Task: estimate the PET-MAD-S 1.6 (machine-learned potential) result for HgZn3SSe3 (space group Cm) (remark: without LO-TO splitting).
Answer: highest zone-center phonon frequency 289 cm⁻¹

Q: What does PET-OMat-S (machine-learned potential) give for orthorhombic TaSi2C3 (space group Cmc21) (remark: without LO-TO splitting)?
A: The highest zone-center phonon frequency is 814 cm⁻¹.

Q: What does MACE-MPA-0 (machine-learned potential) give for monoclinic Ba2BiNbO6 (space group C2/m) (remark: without LO-TO splitting)?
A: The highest zone-center phonon frequency is 704 cm⁻¹.

Task: estimate the PBEsol result for tetragonal HfZrAg (space group I4mm) (remark: without LO-TO splitting).
Answer: highest zone-center phonon frequency 187 cm⁻¹

Q: What does PET-MAD-S 1.6 (machine-learned potential) give for monoclinic V9Mo (space group C2/m) (remark: without LO-TO splitting)?
A: The highest zone-center phonon frequency is 249 cm⁻¹.

Q: What does PBEsol give for In3Se2S2 (space group C2/m) (remark: without LO-TO splitting)?
A: The highest zone-center phonon frequency is 224 cm⁻¹.

Task: estimate the PBEsol result for orthorhombic Sc2IrCoGa4 (space group Amm2) (remark: without LO-TO splitting).
Answer: highest zone-center phonon frequency 254 cm⁻¹

Task: estimate the PBEsol result for VCu3O6 (space group Cmc21) (remark: without LO-TO splitting).
Answer: highest zone-center phonon frequency 916 cm⁻¹

Task: estimate the PBEsol result for orthorhombic TiRu6Al5 (space group Cmmm) (remark: without LO-TO splitting).
Answer: highest zone-center phonon frequency 351 cm⁻¹

Task: estimate the PET-OMat-S (machine-learned potential) result for FePt4Ni3 (space group I4/mmm) (remark: without LO-TO splitting).
Answer: highest zone-center phonon frequency 247 cm⁻¹

Q: What does PBEsol give for trigonal YHf2N3 (space group P-3m1) (remark: without LO-TO splitting)?
A: The highest zone-center phonon frequency is 534 cm⁻¹.

Task: estimate the vdW-DF-cx result for ScTiSi (space group P4/nmm) (remark: without LO-TO splitting).
Answer: highest zone-center phonon frequency 326 cm⁻¹